Within RPBE ΔSCF on r2SCAN+rVV10 geometries, a surface Ir atom (bonded to 9 Ir, and to Cl of the adsorbate; 0.1 Å above the adsorbate-free surface's top heavy atom; one of 4 alike) beside intact adsorbed WCl6 on bare (111)-oriented iridium surface (coverage = 0.98/nm2) (remark: its lab check passed, but had no case like this; at best metastable, as a reacted form is lower) is found to have a core-level Ir 4f7/2 binding energy (from the Fermi level, calibrated to one measured line) of 60.60 eV and a core-level Ir 4f7/2 binding-energy shift (relative to the substrate's own line) of -0.21 eV.